{"compound": "CoAuF6", "space_group": "No. 87", "method": "r2SCAN+U", "crystallographic density Dx [g/cm^3]": 4.71}